AlB2-type MnB2: theory against experiment

Lattice constant c
- calculated, GGA-PBE: 2.949 Å
- calculated, PBE0: 3.12 Å
- calculated, vdW-DF3-opt2: 2.935 Å
- calculated, BLYP: 3.07 Å
- calculated, B3LYP: 3.185 Å
- calculated, vdW-DF2: 3.09 Å
- calculated, HSE06 hybrid DFT: 3.126 Å
- calculated, GGA-PBEsol: 2.88 Å
- calculated, r2SCAN+D4: 2.998 Å
- calculated, rVV10: 2.964 Å
- calculated, DFT-LDA: 2.839 Å
- calculated, r2SCAN meta-GGA: 3.022 Å
- calculated, revPBE+D3: 2.889 Å
- calculated, r2SCAN+D3: 2.998 Å
- lab: 3.039 Å